Calculated properties

r2SCAN meta-GGA predicts that tetragonal RePd8 (I4/mmm, no. 139) has a V/N of 14.8 Å³/atom.